Simulation summary

- InGaZnO4 (amorphous, quench rate = 3 K/ps), O atom (neighbours Ga at 1.80 Å (which has 4 O), Zn at 1.96 Å (4 O), In at 2.16 Å (5 O)), melt-quench model no. 1, without defects, 1 eV smearing, energy calibration from the experimental ZnO peak position: LAK with a full core hole on r2SCAN geometries (remark: such values missed their lab check; a learned potential made the glass) O K-edge NEXAFS peak position (5th of 6) 545.4 eV, O K-edge NEXAFS peak position (6th of 6) 547.1 eV
- amorphous In-Ga-Zn oxide (In:Ga:Zn = 5:1:3), O atom (neighbours In at 2.07 Å (which has 5 O), In at 2.12 Å (6 O), In at 2.23 Å (5 O), In at 2.28 Å (5 O); 2.43 Å from the defect) at an O vacancy (charge +2; the missing O was bonded to 3 In; nearest metals In at 2.1 Å, In at 2.4 Å, In at 2.5 Å, Ga at 3.1 Å and Zn at 3.5 Å), 1 eV broadening, energy scale calibrated to ZnO's measured peak: r2SCAN with half a core hole (remark: such values missed their lab check; a learned potential made the glass) O K-edge NEXAFS peak position (5th of 5) 546.7 eV